Computed values

At the DFT-r2SCAN level, the 180° domain wall on (110) in tetragonal BaTiO3 (with a and b clamped to SrTiO3) (remark: not checked against measurements) shows a domain wall formation energy per unit area of 29 mJ/m², a barrier to domain-wall propagation by one step, whole wall moving together of 93.5 mJ/m² and a change in polarization across the domain wall of 99.5 μC/cm2.
At the r2SCAN+rVV10 level, Y-substituted m-phase ZrO2 (P21/c) with an Y cation fraction of 18.8% and a compensating O-vacancy fraction of 4.69% (stress-free, one quasi-random Zr26Y6O61 cell) shows a pseudocubic lattice parameter, shortest axis of 5.204 angstrom, a middle pseudocubic lattice parameter of 5.235 angstrom and a max(apc, bpc, cpc) of 5.341 angstrom.
According to DFT-PBEsol, S diffusion along the coincidence interface of Cu(111) with β-Si3N4(0001) (matched at 9:1 surface cells, rotated by 0°, Si3N4 strained by -0.3% and -0.3%) (remark: the same calculation in r2SCAN missed its lab check; an idealized interface) has a migration energy of the S–vacancy pair on Cu sites along [-101] of 1.46 eV and a migration energy of the S–vacancy pair on Cu sites along [1-21] of 1.46 eV.
According to RPBE//r2SCAN+rVV10, the reaction O-H* + O-Zr(NEtMe)3* → (O)2Zr(NEtMe)2* + HNEtMe (later ligand exchange; following O-H* + Zr(NEtMe)4 → O-Zr(NEtMe)3* + HNEtMe; the grafted Zr is bonded to two O of the surface) on monoclinic ZrO2(-111) with a bridging hydroxyl coverage of 4.5 OH/nm² (1.33 nm² cell) (remark: r2SCAN+rVV10 missed its lab check on barriers) has an activation energy of 0.62 eV and a reverse reaction barrier relative to the adsorbed product state of 0.66 eV.